Simulation summary

orthorhombic TiSi (Pnma), Iᵢ migration, in its equilibrium configuration I kicks out a host Si atom and occupies its site / r²SCAN+rVV10 on rescaled r²SCAN geometries (remark: not checked against measurements; the lowest interstitial has a host atom off its site, which may take a high barrier to reach; in the undisturbed crystal it would dissolve less, bind to vacancies much more strongly and perhaps move faster; the small cell strains the interstitial, raising its energy; the small cell strains the saddle, raising its energy) / migration barrier for 3D diffusion without ZPE correction: 2.63 eV / energy barrier to diffusion in 3D with zero-point vibrational energy from r2SCAN: 2.63 eV
cubic Ta (Im3̄m), Brᵢ migration / r²SCAN (remark: not checked against measurements) / migration barrier for 3D diffusion without ZPE correction: 0.70 eV / activation barrier for 3D migration including zero-point vibrational energy: 0.68 eV
orthorhombic NiSi (Pnma), Iᵢ migration, in its equilibrium configuration I kicks out a host Si atom and occupies its site / PBEsol on rescaled r²SCAN geometries (remark: not checked against measurements; the lowest interstitial has a host atom off its site, which may take a high barrier to reach; the small cell strains the interstitial, raising its energy; the small cell strains the saddle, raising its energy) / migration barrier for 3D diffusion without ZPE correction: 2.34 eV / energy barrier to diffusion in 3D with zero-point vibrational energy from r2SCAN: 2.33 eV
cubic PtAl₂ (Fm3̄m), Pᵢ migration, in its equilibrium configuration P kicks out a host Pt atom and occupies its site / r²SCAN (remark: not checked against measurements; the lowest interstitial has a host atom off its site, which may take a high barrier to reach; in the undisturbed crystal it would dissolve less, bind to vacancies much more strongly and perhaps move faster; reaching this path from the most stable site may cost more) / migration barrier for 3D diffusion without ZPE correction: 2.24 eV / activation barrier for 3D migration including zero-point vibrational energy: 2.24 eV
orthorhombic Mo₂C (Pbcn), Oᵢ migration / PBEsol on rescaled r²SCAN geometries (remark: not checked against measurements; the lowest interstitial has a host atom off its site, which may take a high barrier to reach; in the undisturbed crystal it would dissolve less, bind to vacancies more strongly and perhaps move faster; reaching this path from the most stable site may cost more) / migration barrier for 3D diffusion without ZPE correction: 2.04 eV / energy barrier to diffusion in 3D with zero-point vibrational energy from r2SCAN: 2.00 eV
cubic Pt (Fm3̄m), Heᵢ migration / PBEsol on rescaled r²SCAN geometries (remark: not checked against measurements; run without spin, though r2SCAN would give the crystal moments; in at least one functional the barrier is too small to resolve) / migration barrier for 3D diffusion without ZPE correction: 0.02 eV / energy barrier to diffusion in 3D with zero-point vibrational energy from r2SCAN: -0.01 eV
Ni3Al (Pm-3m), S migration by the interstitial mechanism / r²SCAN+rVV10 on rescaled r²SCAN geometries (remark: not checked against measurements; run without spin, though r2SCAN would give the crystal moments) / migration barrier for 3D diffusion without ZPE correction: 1.78 eV / energy barrier to diffusion in 3D with zero-point vibrational energy from r2SCAN: 1.74 eV
hexagonal TaSi₂ (P6₂22), Pᵢ migration, path involves Si kick-out, forming P_Si / PBEsol on rescaled r²SCAN geometries (remark: not checked against measurements) / migration barrier for 3D diffusion without ZPE correction: 0.73 eV / energy barrier to diffusion in 3D with zero-point vibrational energy from r2SCAN: 0.71 eV